GW (G0W0@LDA) predicts that AuSrO2 (C2/m, monoclinic) (uniaxial strain ∥ [010]: -1.5%, transverse dimensions constant) has a calculated energy band gap of 3.06 eV.

DFT-PBEsol predicts that Ba4PTe2Br (I4/mmm, tetragonal) has a mean atomic volume of 39.2 Å³ per atom.

DFT-r2SCAN predicts that Cd4ZnSe3STe (C2) (C2 order with 50% unlike pairs) has a formation energy per atom of -0.72 eV/atom.

GFN1-xTB (tight binding) gives Ge7Si (P-4m2) (+1% uniaxial strain along [100]) a mean atomic volume of 24.1 Å³ per atom.

DFT-r2SCAN predicts that LaZn2Si2 (P4/mmm, tetragonal) has a N(E) within ~0.2 eV of EF of 0.292 states/eV per atom.

DFT-r2SCAN gives Ga2Y2Ge2N (I4/mmm, tetragonal) a mean atomic volume of 18.8 Å³ per atom.

rVV10 predicts that C4H8N2O2Te (P-1, triclinic) has a formation energy per atom of -0.13 eV/atom.

DFT-r2SCAN predicts that Mn6Mo3CrV2 (I4mm, tetragonal) (at p = 1.5 GPa) has a cell length a of 4.054 angstrom, a unit cell dimension c of 17.84 angstrom, a ρ of 8.736 g/cm^3, a ⟨dNN⟩ of 2.466 angstrom, a minimum distance from Mn to its nearest neighbors of 2.424 angstrom and a longest Mn bond length in the first coordination shell of 2.867 angstrom.

DFT-PBEsol gives CdSnSSe (P2/m, monoclinic) a mean atomic volume of 23.1 Å³ per atom.

CHGNet 0.3.0 (machine-learned potential) predicts that NiAs-type AlAs (P63/mmc) (+2% biaxial strain in the (0001) plane) has a strain-induced change in total energy of 2.278 meV atom⁻¹ and an average in-plane stress (σxx + σyy)/2 (tensile > 0) of 0.706 GPa.

SevenNet-0 (machine-learned potential) predicts that CoPd5 (R32) (-3% biaxial strain in the (0001) plane) has a mean atomic volume of 14.4 Å³ per atom.

LAK gives monoclinic Ag2CO3 ([100] axis strained uniaxially by +1.5%) (remark: doubtful) a directionally averaged hole effective mass (harmonic mean) of 1.280 mₑ.

MACE-MPA-0 (machine-learned potential) predicts that VNbMn2O8 (P2/m, monoclinic) (remark: without LO-TO splitting) has a top zone-centre optical mode of 699 1/cm.

DFT (LDA) gives PbP2O6F2 (P-3, trigonal) an electron band mass of 1.50 mₑ.

DFT-PBEsol gives Ni8Pt3Fe (P2/m, monoclinic) a cell length a of 5.104 angstrom, a lattice parameter b of 3.606 angstrom, a unit cell dimension c of 8.061 angstrom, a ρ of 13.10 g/cm^3, a ⟨dNN⟩ of 2.541 angstrom and a β (conventional cell) of 108.4 degrees.

DFT-HSE06 gives Ru3Ge (Fm-3m) (on the lattice of Co3Ge) (remark: doubtful) a calculated energy band gap of 0.43 eV.

rVV10 predicts that TaMoS2Se2 (P-6m2, hexagonal) has a N(E) within ~0.2 eV of EF of 0.476 states/eV per atom.

r2SCAN-L predicts that Pb3Si5C6Ge2 (P3m1, trigonal) has a N(E) within ~0.4 eV of EF of 0.229 states/eV per atom.

DFT-PBEsol gives Sr3Ga2Cu2O5Se2 (I4/mmm) a mean atomic volume of 14.7 Å³ per atom.

HSE06+D3 gives TiSn2S3Se3 (R3) (+2% uniaxial strain along [11-20], other dimensions held) a calculated energy band gap of 0.74 eV.

DFT-PBEsol predicts that Co5Si (Cmmm, orthorhombic) has a N(E) within ~0.2 eV of EF of 1.216 states/eV per atom, a spin polarisation near the Fermi level of -36.89 %, a maximum spin magnetic moment on a single atom of 1.249 μB, a magnetocrystalline anisotropy per atom (positive favours an easy axis over an easy plane) of -0.004 meV atom⁻¹, a K_MCA (> 0 for an easy axis) of -0.055 MJ/m³ and an orbital moment of the most magnetic element of 0.046 μB.

DFT-HSE06 predicts that Y2Ni3 (Cmce) has an elastic-constant Debye temperature TD of 258.1 K.

mBEEF predicts that NbWTiC3 (P3m1, trigonal) has a N(E) within ~0.2 eV of EF of 0.353 states/eV per atom.

mBEEF predicts that CaP2S4 (I4/m) (on the lattice of CaB2S4) has a N(E) within ~0.2 eV of EF of 0.303 states/eV per atom.